Computed values

crystal & symmetry & theory & mean Bader charge (Y) [e] & mean Bader charge (Zn) [e] & mean Bader charge (Al) [e] \\
\hline
YZnAl & P-6m2, no. 187 & r²SCAN & 1.55 & -1.54 & -0.01 \\